Formula  System  Theory  Result
Al(C2H5)Cl2 adsorbed on Al-terminated D023-ZrAl3(110)  -  rev-vdW-DF2  nearest-neighbour distance from adsorbate Al to surface Al 2.93 Å; minimum bond length from adsorbed-species aluminum to surface zirconium 2.93 Å; minimum bond length from adsorbed-species chlorine to surface aluminum 2.32 Å; intra-adsorbate Al–C bond length 1.99 Å; C-C bond length of the adsorbed species 1.53 Å; longest Al–Cl bond in the adsorbed species 2.44 Å
Al(Me-amd) adsorbed on Al-terminated NiAl(100)  Me-amd: N,N'-dimethylacetamidinate  rev-vdW-DF2  nearest-neighbour distance from adsorbate Al to surface Al 2.51 Å; minimum bond length from adsorbed-species nitrogen to surface aluminum 1.99 Å; minimum bond length from adsorbed-species carbon to surface aluminum 2.13 Å; intra-adsorbate Al–N bond length 2.00 Å; longest C–N bond in the adsorbed species 1.53 Å; C-C bond length of the adsorbed species 1.53 Å
Al(CH3)3 adsorbed on Al-terminated RuAl(100) precovered with 2.5 Me-amd per nm²  1.61 nm² cell, Me-amd: N,N'-dimethylacetamidinate  rev-vdW-DF2  nearest-neighbour distance from adsorbate Al to surface Al 2.60 Å; minimum bond length from adsorbed-species aluminum to surface ruthenium 2.63 Å; minimum bond length from adsorbed-species carbon to surface aluminum 2.30 Å; longest Al–C bond in the adsorbed species 2.13 Å
Al(CH3CH(CH2)CH3)3 adsorbed on Al-terminated θ-CuAl2(001) precovered with 1.6 Me-amd per nm²  1.83 nm² cell, Me-amd: N,N'-dimethylacetamidinate  rev-vdW-DF2  nearest-neighbour distance from adsorbate Al to surface Al 2.63 Å; minimum bond length from adsorbed-species carbon to surface aluminum 2.16 Å; longest Al–C bond in the adsorbed species 2.40 Å; length of the longest C-C bond within the adsorbed species 1.55 Å